Computed values

We ran DFT-PBE on orthorhombic tridymite (SiO2) (space group C2221) (+1.12% shear strain between [001] and [010]) and found that its calculated energy gap is 5.47 eV. When unstrained SiO2 (quartz, P3121) is measured, the band gap is 9.0 eV (approximate).
When Li2TaNbO6 (space group R3) is calculated with DFT (LDA), the calculated energy gap is 3.39 eV.
We ran HSE06@PBE on ordered In$_{0.5}$Ga$_{0.25}$Al$_{0.25}$N (space group Pm) ([001]–[010] shear strain: +3.6%) and found that its calculated energy gap is 1.81 eV.
We ran DFT-PBE on GeSi3C3Sn (space group P3m1) (+1.2% biaxial strain in the (11-20) plane) and found that its calculated energy gap is 0.00 eV.
When ordered CdS$_{0.5}$Te$_{0.5}$ (space group Cm) is calculated with MS2, the calculated energy gap is 0.42 eV.
When a sheet of Ge2WCrTe6 is calculated with DFT-PBEsol, the calculated energy gap is 0.00 eV.
When HfZn$_2$ (space group Fd-3m) (in the unit cell of HfW$_2$) is calculated with DFT-PBE, the calculated energy gap is 0.00 eV. In experiments on unstrained HfZn2 (cubic Laves, MgCu2 type, Fd-3m), the band gap is 0 eV (a metal, no gap).
We ran DFT-HSE06 on AgTaO$_3$ (silver tantalate) (space group Cmcm) and found that its calculated energy gap is 3.29 eV.